Simulation summary

1. Ni7Th2 (R-3m): DFT-r2SCAN shear modulus of elasticity 58 GPa, elastic modulus 156 GPa
2. HfSi4Zr5 (P4/m): DFT-r2SCAN shear modulus of elasticity 97 GPa, elastic modulus 237 GPa
3. Pr2Co2Al (Immm): DFT-PBEsol shear modulus of elasticity 24 GPa, elastic modulus 66 GPa
4. C3Ta2Ti2 (C2/m): DFT-r2SCAN shear modulus of elasticity 149 GPa, elastic modulus 368 GPa
5. C6TaV5 (C2/m): DFT-PBEsol shear modulus of elasticity 221 GPa, elastic modulus 542 GPa
6. LaRuSb2 (P4/nmm): r2SCAN+rVV10 shear modulus of elasticity 48 GPa, elastic modulus 120 GPa
7. Cu7As (P-6m2): r2SCAN+rVV10 shear modulus of elasticity 43 GPa, elastic modulus 118 GPa
8. AuBi7Ge8Te20 (Cm): r2SCAN+rVV10 shear modulus of elasticity 16 GPa, elastic modulus 40 GPa